Relaxed structures from a DFT study of Ni(CH2CHCH) adsorbed on Al-terminated NiAl(100)

They can include metastable forms and reference structures, such as a clean host or a free molecule. Learned potentials proposed many of the starting structures, and made any amorphous part.

A slab (Al48C3H4Ni37), relaxed in rev-vdW-DF2 with the first 48 atoms held:
92
Lattice="10.3862 0 0 -3.9947 9.5872 0 0 0 25" pbc="T T F"
Al 1.997 0.4 6
Al 5.992 1.198 6
Al -0.399 1.997 6
Al 3.595 2.796 6
Al 7.59 3.595 6
Al 1.198 4.394 6
Al 5.193 5.193 6
Al -1.198 5.992 6
Al 2.796 6.791 6
Al 6.791 7.59 6
Al 0.399 8.389 6
Al 4.394 9.188 6
Ni 0 0 7.44
Ni 3.995 0.799 7.44
Ni 7.989 1.598 7.44
Ni 1.598 2.397 7.44
Ni 5.593 3.196 7.44
Ni -0.799 3.995 7.44
Ni 3.196 4.794 7.44
Ni 7.19 5.593 7.44
Ni 0.799 6.392 7.44
Ni 4.794 7.19 7.44
Ni -1.598 7.989 7.44
Ni 2.397 8.788 7.44
Al 1.997 0.4 8.881
Al 5.992 1.198 8.881
Al -0.399 1.997 8.881
Al 3.595 2.796 8.881
Al 7.59 3.595 8.881
Al 1.198 4.394 8.881
Al 5.193 5.193 8.881
Al -1.198 5.992 8.881
Al 2.796 6.791 8.881
Al 6.791 7.59 8.881
Al 0.399 8.389 8.881
Al 4.394 9.188 8.881
Ni 0 0 10.321
Ni 3.995 0.799 10.321
Ni 7.989 1.598 10.321
Ni 1.598 2.397 10.321
Ni 5.593 3.196 10.321
Ni -0.799 3.995 10.321
Ni 3.196 4.794 10.321
Ni 7.19 5.593 10.321
Ni 0.799 6.392 10.321
Ni 4.794 7.19 10.321
Ni -1.598 7.989 10.321
Ni 2.397 8.788 10.321
Al 7.589 3.58 11.734
Al 5.166 5.192 11.744
Al 1.989 0.404 11.781
Al 5.981 1.185 11.781
Al -0.405 1.996 11.774
Al 3.581 2.791 11.784
Al 1.199 4.407 11.794
Al -1.18 6.019 11.764
Al 2.795 6.768 11.79
Al 6.809 7.609 11.76
Al 0.413 8.381 11.786
Al 4.41 9.188 11.773
Ni 5.605 3.216 13.147
Ni 7.172 5.581 13.132
Ni 3.945 0.775 13.225
Ni -0.855 4.022 13.175
Ni 4.852 7.165 13.211
Ni 2.436 8.772 13.225
Ni 0.021 0.016 13.288
Ni 7.948 1.589 13.263
Ni 1.594 2.383 13.274
Ni 3.194 4.74 13.323
Ni -1.56 8.031 13.273
Ni 0.803 6.436 13.372
Al -0.446 2.054 14.587
Al 7.556 3.622 14.593
Al 1.141 4.374 14.625
Al 5.233 5.173 14.6
Al -1.264 5.978 14.581
Al 2.87 6.786 14.617
Al 6.826 7.548 14.595
Al 4.413 9.16 14.619
Al 6.018 1.235 14.663
Al 3.65 2.788 14.683
Al 0.472 8.41 14.723
Al 1.905 0.394 14.78
Ni 4.066 0.815 15.885
H -0.58 7.666 16.644
C 2.196 0.66 16.752
C 0.026 8.554 16.927
H 1.637 1.462 17.251
C 3.184 0.028 17.514
H 0.886 8.245 17.532
H 3.404 0.355 18.537

A slab (Al48C3H4Ni37), relaxed in rev-vdW-DF2 with the first 48 atoms held:
92
Lattice="10.3862 0 0 -3.9947 9.5872 0 0 0 25" pbc="T T F"
Al 1.997 0.4 6
Al 5.992 1.198 6
Al -0.399 1.997 6
Al 3.595 2.796 6
Al 7.59 3.595 6
Al 1.198 4.394 6
Al 5.193 5.193 6
Al -1.198 5.992 6
Al 2.796 6.791 6
Al 6.791 7.59 6
Al 0.399 8.389 6
Al 4.394 9.188 6
Ni 0 0 7.44
Ni 3.995 0.799 7.44
Ni 7.989 1.598 7.44
Ni 1.598 2.397 7.44
Ni 5.593 3.196 7.44
Ni -0.799 3.995 7.44
Ni 3.196 4.794 7.44
Ni 7.19 5.593 7.44
Ni 0.799 6.392 7.44
Ni 4.794 7.19 7.44
Ni -1.598 7.989 7.44
Ni 2.397 8.788 7.44
Al 1.997 0.4 8.881
Al 5.992 1.198 8.881
Al -0.399 1.997 8.881
Al 3.595 2.796 8.881
Al 7.59 3.595 8.881
Al 1.198 4.394 8.881
Al 5.193 5.193 8.881
Al -1.198 5.992 8.881
Al 2.796 6.791 8.881
Al 6.791 7.59 8.881
Al 0.399 8.389 8.881
Al 4.394 9.188 8.881
Ni 0 0 10.321
Ni 3.995 0.799 10.321
Ni 7.989 1.598 10.321
Ni 1.598 2.397 10.321
Ni 5.593 3.196 10.321
Ni -0.799 3.995 10.321
Ni 3.196 4.794 10.321
Ni 7.19 5.593 10.321
Ni 0.799 6.392 10.321
Ni 4.794 7.19 10.321
Ni -1.598 7.989 10.321
Ni 2.397 8.788 10.321
Al 2.817 6.79 11.723
Al 4.398 9.186 11.746
Al 1.999 0.402 11.811
Al 5.967 1.215 11.765
Al -0.378 1.991 11.761
Al 3.595 2.783 11.8
Al 7.592 3.597 11.761
Al 1.208 4.37 11.76
Al 5.208 5.179 11.791
Al -1.214 6.007 11.783
Al 6.813 7.585 11.809
Al 0.344 8.422 11.781
Ni 0.832 6.417 13.015
Ni 4.782 7.179 13.133
Ni 7.995 1.568 13.176
Ni -0.772 3.989 13.173
Ni 2.37 8.791 13.156
Ni 6.364 9.586 13.212
Ni 5.63 3.214 13.252
Ni 3.158 4.818 13.261
Ni 7.233 5.583 13.292
Ni 3.971 0.776 13.35
Ni 1.603 2.457 13.36
Ni -1.642 7.933 13.45
Al 1.939 0.4 14.64
Al 6.019 1.182 14.591
Al -0.435 2.005 14.598
Al 3.637 2.836 14.634
Al 7.637 3.555 14.596
Al 2.702 6.826 14.594
Al 4.364 9.194 14.618
Al 1.141 4.493 14.702
Al 5.209 5.198 14.684
Al -1.157 5.921 14.734
Al 0.444 8.325 14.695
Al 6.68 7.58 14.781
Ni 4.551 7.179 15.869
C 0.331 5.741 16.106
C 1.018 7.109 16.341
C 2.544 7.018 16.704
H 0.094 5.229 17.059
H 0.509 7.643 17.168
H 2.712 6.125 17.332
H 2.826 7.925 17.27

A slab (Al48C3H4Ni37), relaxed in rev-vdW-DF2 with the first 48 atoms held:
92
Lattice="10.3862 0 0 -3.9947 9.5872 0 0 0 25" pbc="T T F"
Al 1.997 0.4 6
Al 5.992 1.198 6
Al -0.399 1.997 6
Al 3.595 2.796 6
Al 7.59 3.595 6
Al 1.198 4.394 6
Al 5.193 5.193 6
Al -1.198 5.992 6
Al 2.796 6.791 6
Al 6.791 7.59 6
Al 0.399 8.389 6
Al 4.394 9.188 6
Ni 0 0 7.44
Ni 3.995 0.799 7.44
Ni 7.989 1.598 7.44
Ni 1.598 2.397 7.44
Ni 5.593 3.196 7.44
Ni -0.799 3.995 7.44
Ni 3.196 4.794 7.44
Ni 7.19 5.593 7.44
Ni 0.799 6.392 7.44
Ni 4.794 7.19 7.44
Ni -1.598 7.989 7.44
Ni 2.397 8.788 7.44
Al 1.997 0.4 8.881
Al 5.992 1.198 8.881
Al -0.399 1.997 8.881
Al 3.595 2.796 8.881
Al 7.59 3.595 8.881
Al 1.198 4.394 8.881
Al 5.193 5.193 8.881
Al -1.198 5.992 8.881
Al 2.796 6.791 8.881
Al 6.791 7.59 8.881
Al 0.399 8.389 8.881
Al 4.394 9.188 8.881
Ni 0 0 10.321
Ni 3.995 0.799 10.321
Ni 7.989 1.598 10.321
Ni 1.598 2.397 10.321
Ni 5.593 3.196 10.321
Ni -0.799 3.995 10.321
Ni 3.196 4.794 10.321
Ni 7.19 5.593 10.321
Ni 0.799 6.392 10.321
Ni 4.794 7.19 10.321
Ni -1.598 7.989 10.321
Ni 2.397 8.788 10.321
Al 5.963 1.221 11.736
Al 1.969 0.398 11.808
Al -0.416 1.972 11.785
Al 3.549 2.799 11.784
Al 7.588 3.576 11.769
Al 1.208 4.401 11.779
Al 5.213 5.193 11.763
Al -1.165 6.011 11.774
Al 2.815 6.788 11.76
Al 6.839 7.595 11.79
Al 0.364 8.396 11.761
Al 4.416 9.17 11.763
Ni 2.369 8.819 13.039
Ni 7.933 1.515 13.178
Ni 5.564 3.199 13.213
Ni -0.799 3.982 13.165
Ni 7.284 5.554 13.217
Ni 4.842 7.189 13.196
Ni 3.985 0.793 13.263
Ni 1.442 2.39 13.329
Ni 3.219 4.844 13.264
Ni 0.881 6.487 13.273
Ni 6.321 9.555 13.335
Ni -1.509 7.997 13.375
Al 1.977 0.411 14.629
Al 5.921 1.234 14.618
Al 3.527 2.821 14.575
Al 7.616 3.595 14.646
Al 1.165 4.434 14.592
Al 5.263 5.18 14.596
Al -1.118 5.956 14.61
Al 6.814 7.536 14.614
Al -0.521 1.991 14.748
Al 2.866 6.762 14.687
Al 0.525 8.438 14.751
Al 4.273 9.075 14.753
Ni 7.819 1.604 15.88
C 3.077 8.084 16.142
C 1.757 8.822 16.434
C 6.004 0.731 16.66
H 5.137 1.285 17.064
H 3.634 7.808 17.057
H 1.237 8.37 17.302
H 6.825 0.869 17.426

A slab (Al48C3H4Ni37), relaxed in rev-vdW-DF2 with the first 48 atoms held:
92
Lattice="10.3862 0 0 -3.9947 9.5872 0 0 0 25" pbc="T T F"
Al 1.997 0.4 6
Al 5.992 1.198 6
Al -0.399 1.997 6
Al 3.595 2.796 6
Al 7.59 3.595 6
Al 1.198 4.394 6
Al 5.193 5.193 6
Al -1.198 5.992 6
Al 2.796 6.791 6
Al 6.791 7.59 6
Al 0.399 8.389 6
Al 4.394 9.188 6
Ni 0 0 7.44
Ni 3.995 0.799 7.44
Ni 7.989 1.598 7.44
Ni 1.598 2.397 7.44
Ni 5.593 3.196 7.44
Ni -0.799 3.995 7.44
Ni 3.196 4.794 7.44
Ni 7.19 5.593 7.44
Ni 0.799 6.392 7.44
Ni 4.794 7.19 7.44
Ni -1.598 7.989 7.44
Ni 2.397 8.788 7.44
Al 1.997 0.4 8.881
Al 5.992 1.198 8.881
Al -0.399 1.997 8.881
Al 3.595 2.796 8.881
Al 7.59 3.595 8.881
Al 1.198 4.394 8.881
Al 5.193 5.193 8.881
Al -1.198 5.992 8.881
Al 2.796 6.791 8.881
Al 6.791 7.59 8.881
Al 0.399 8.389 8.881
Al 4.394 9.188 8.881
Ni 0 0 10.321
Ni 3.995 0.799 10.321
Ni 7.989 1.598 10.321
Ni 1.598 2.397 10.321
Ni 5.593 3.196 10.321
Ni -0.799 3.995 10.321
Ni 3.196 4.794 10.321
Ni 7.19 5.593 10.321
Ni 0.799 6.392 10.321
Ni 4.794 7.19 10.321
Ni -1.598 7.989 10.321
Ni 2.397 8.788 10.321
Al 7.627 3.592 11.748
Al 1.984 0.448 11.8
Al 5.998 1.168 11.757
Al -0.376 2.016 11.786
Al 3.577 2.782 11.775
Al 1.199 4.377 11.786
Al 5.174 5.199 11.754
Al -1.214 5.978 11.752
Al 2.82 6.792 11.767
Al 6.77 7.592 11.789
Al 0.405 8.416 11.751
Al 4.385 9.166 11.778
Ni 5.637 3.162 13.123
Ni 0.784 6.427 13.117
Ni -1.592 8.021 13.128
Ni 10.362 0.006 13.192
Ni 7.994 1.595 13.193
Ni 3.187 4.774 13.201
Ni 7.138 5.563 13.162
Ni 3.994 0.81 13.257
Ni -0.737 4.006 13.329
Ni 2.379 8.731 13.307
Ni 1.61 2.472 13.439
Ni 4.83 7.168 13.385
Al -1.285 5.981 14.55
Al 6.014 1.211 14.591
Al -0.427 1.966 14.637
Al 3.683 2.807 14.629
Al 7.585 3.586 14.575
Al 5.214 5.106 14.604
Al 2.787 6.734 14.613
Al 4.392 9.211 14.623
Al 1.97 0.388 14.704
Al 6.82 7.591 14.729
Al 0.421 8.396 14.65
Al 1.186 4.545 14.765
Ni -1.493 7.904 15.833
C 1.881 5.696 16.3
H 2.765 5.245 16.782
C 0.404 7.813 16.764
C 1.571 6.938 16.887
H -0.518 7.231 17.153
H 0.53 8.71 17.386
H 2.331 7.333 17.577

A slab (Al48C3H4Ni37), relaxed in rev-vdW-DF2 with the first 48 atoms held:
92
Lattice="10.3862 0 0 -3.9947 9.5872 0 0 0 25" pbc="T T F"
Al 1.997 0.4 6
Al 5.992 1.198 6
Al -0.399 1.997 6
Al 3.595 2.796 6
Al 7.59 3.595 6
Al 1.198 4.394 6
Al 5.193 5.193 6
Al -1.198 5.992 6
Al 2.796 6.791 6
Al 6.791 7.59 6
Al 0.399 8.389 6
Al 4.394 9.188 6
Ni 0 0 7.44
Ni 3.995 0.799 7.44
Ni 7.989 1.598 7.44
Ni 1.598 2.397 7.44
Ni 5.593 3.196 7.44
Ni -0.799 3.995 7.44
Ni 3.196 4.794 7.44
Ni 7.19 5.593 7.44
Ni 0.799 6.392 7.44
Ni 4.794 7.19 7.44
Ni -1.598 7.989 7.44
Ni 2.397 8.788 7.44
Al 1.997 0.4 8.881
Al 5.992 1.198 8.881
Al -0.399 1.997 8.881
Al 3.595 2.796 8.881
Al 7.59 3.595 8.881
Al 1.198 4.394 8.881
Al 5.193 5.193 8.881
Al -1.198 5.992 8.881
Al 2.796 6.791 8.881
Al 6.791 7.59 8.881
Al 0.399 8.389 8.881
Al 4.394 9.188 8.881
Ni 0 0 10.321
Ni 3.995 0.799 10.321
Ni 7.989 1.598 10.321
Ni 1.598 2.397 10.321
Ni 5.593 3.196 10.321
Ni -0.799 3.995 10.321
Ni 3.196 4.794 10.321
Ni 7.19 5.593 10.321
Ni 0.799 6.392 10.321
Ni 4.794 7.19 10.321
Ni -1.598 7.989 10.321
Ni 2.397 8.788 10.321
Al 0.393 8.39 11.74
Al 1.974 0.405 11.783
Al 6.006 1.209 11.754
Al -0.388 1.965 11.805
Al 3.568 2.805 11.777
Al 7.591 3.581 11.766
Al 1.205 4.387 11.773
Al 5.191 5.197 11.762
Al -1.185 5.978 11.771
Al 2.795 6.789 11.757
Al 6.79 7.61 11.793
Al 4.409 9.203 11.777
Ni 7.2 5.583 13.137
Ni 4.004 0.803 13.167
Ni 5.566 3.204 13.234
Ni -0.806 3.944 13.24
Ni 3.235 4.832 13.245
Ni 0.791 6.428 13.231
Ni 4.794 7.208 13.196
Ni -1.582 7.976 13.188
Ni 2.369 8.792 13.18
Ni 8.015 1.618 13.292
Ni 1.554 2.374 13.344
Ni 6.402 9.533 13.419
Al 1.218 4.447 14.549
Al 2.068 0.362 14.622
Al 5.972 1.181 14.575
Al 3.597 2.797 14.616
Al 2.802 6.823 14.604
Al 0.388 8.41 14.599
Al 4.335 9.157 14.608
Al 7.548 3.554 14.652
Al 5.209 5.241 14.654
Al -1.185 5.985 14.664
Al -0.411 1.982 14.797
Al 6.833 7.529 14.766
Ni 7.263 5.444 15.917
C -0.639 2.547 16.773
H -0.09 3.508 16.774
C 7.421 3.651 16.766
C 8.353 2.733 17.202
H 6.434 3.498 17.236
H -0.104 1.838 17.42
H 8.001 1.99 17.933
